Calculated properties

According to DFT-HSE06, a neutral Sc vacancy in Sc2RhGa8 (space group P4/mmm) (33-atom cell, from the pure elements) (remark: doubtful: it includes the strain energy of another functional's geometry) has a defect formation energy of 2.51 eV.